Computed values

crystal; space group; system; method; result
Nb3Pd; Pm-3n; on the lattice of V3Pd; LAK; density of states within about 0.2 eV of the Fermi level 0.887 states/eV per atom
tetragonal TaCo₂Al; P4/mmm; -; r²SCAN; "density of states within about 0.2 eV of the Fermi level 0.642 states/eV per atom; mean Fermi velocity 4.137 10⁵ m/s; shear modulus (Hill average) 102.9 GPa; Young's modulus (Hill average) 266.8 GPa; elastic constant C11 340.0 GPa; elastic constant C12 160.7 GPa"